GGA-PBE run on ScLuAl2O6 in P-3m1, +0.75% shear strain between [0001] and [1-100] finished: mean nearest-neighbor separation = 1.930 Å, shortest Sc–neighbor distance in the first coordination shell = 2.143 Å, longest center-to-vertex distance in the Sc coordination polyhedron = 2.150 Å